First-principles data

SiO₂ (amorphous, 4.1 surface OH per nm²), C atom (in a molecule with no bond to the surface; bonded to 2 H and 2 C; one of 2 alike) of intact adsorbed BuNH2, θ = 0.69 nm⁻² by PBEsol ΔSCF on r2SCAN+rVV10 geometries (remark: its lab check passed, but had no case like this; one small patch, and a learned potential made the glass; the surface is metastable, as it has a lower form) => core-level C 1s binding energy (from the vacuum level of the adsorbate-free surface, calibrated to one measured line) 289.88 eV